1. clean tungsten (110) surface, reaction [C3H5O]* + Hf(NMe2)4 → NMe2* + [C3H5O]Hf(NMe2)3* (Hf(NMe2)4 = tetrakis(dimethylamido)hafnium) at a full inhibitor layer of acetone (bound by acetone → C3H5O* + ½ H2; 4.7 per nm²), less one molecule per cell,, 1.48 nm² surface unit cell: r2SCAN+rVV10 (remark: an unconfirmed saddle) Hf–O distance between the reacting atoms in the transition state 2.71 Å, Hf–N distance between the reacting atoms in the transition state 2.16 Å, N–W distance between the reacting atoms in the transition state 3.48 Å
2. hydroxylated (0001) face of hexagonal wurtzite ZnO with OH in bridging positions at 5.6 groups per nm², reaction HfCl4 → HfCl3* + Cl* at a full inhibitor layer of butanethiol (bound by BuSH + OH* → C4H9S* + H2O; 5.5 per nm²), 1.44 nm² surface unit cell: r2SCAN+rVV10 (remark: an unconfirmed saddle; other bonds change too; the polar slab has an unscreened field) Hf–O distance between the reacting atoms in the transition state 2.76 Å, Cl–Zn distance between the reacting atoms in the transition state 2.36 Å, Hf–Cl distance between the reacting atoms in the transition state 2.57 Å, O–Zn distance between the reacting atoms in the transition state 1.92 Å
3. clean copper (111) surface, reaction [C2H3O2]* + HfCp(OMe)3 → OMe* + [C2H3O2]Hf(C5H5)(OMe)2* (HfCp(OMe)3 = (cyclopentadienyl)trimethoxohafnium) at a full inhibitor layer of acetic acid (bound by AcOH → C2H3O2* + ½ H2; 6.7 per nm²), less one molecule per cell,, 1.48 nm² surface unit cell: r2SCAN+rVV10 shorter of the two reacting Hf-O distances at the TS 2.23 Å, longer reacting Hf-O distance at the transition state 3.51 Å, O–Cu distance between the reacting atoms in the transition state 1.89 Å